HSE06 + spin-orbit coupling gives Al0.125Ga0.875N/GaN on GaN(0001) a conduction band step from Al0.125Ga0.875N to GaN of -0.128 eV, a calculated bandgap of Al0.125Ga0.875N of 3.466 eV and a calculated bandgap of GaN of 3.223 eV.

HSE06 + spin-orbit coupling gives the InSb0.125As0.875/In0.1875Ga0.8125As0.25Sb0.75 heterojunction (substrate: GaSb(001)) a conduction band step from InSb0.125As0.875 to In0.1875Ga0.8125As0.25Sb0.75 of 0.531 eV, a valence band step from In0.1875Ga0.8125As0.25Sb0.75 to InSb0.125As0.875 of -0.353 eV, a calculated bandgap of InSb0.125As0.875 of 0.135 eV and a calculated bandgap of In0.1875Ga0.8125As0.25Sb0.75 of 0.313 eV.

HSE06 + spin-orbit coupling gives the Ga0.1875In0.8125As/InP0.5625As0.4375 heterojunction (substrate: In0.9375Al0.0625P(001)) a conduction band step from Ga0.1875In0.8125As to InP0.5625As0.4375 of 0.218 eV, a valence band step from InP0.5625As0.4375 to Ga0.1875In0.8125As of 0.252 eV, a calculated bandgap of Ga0.1875In0.8125As of 0.428 eV and a calculated bandgap of InP0.5625As0.4375 of 0.898 eV.

HSE06 + spin-orbit coupling gives the InSb0.375As0.625/In0.875Al0.125As0.25Sb0.75 heterojunction (substrate: InP0.3125Sb0.6875(001)) (remark: a layer has next to no gap) a conduction band step from InSb0.375As0.625 to In0.875Al0.125As0.25Sb0.75 of 0.416 eV, a valence band step from In0.875Al0.125As0.25Sb0.75 to InSb0.375As0.625 of -0.118 eV, a calculated bandgap of InSb0.375As0.625 of -0.086 eV and a calculated bandgap of In0.875Al0.125As0.25Sb0.75 of 0.212 eV.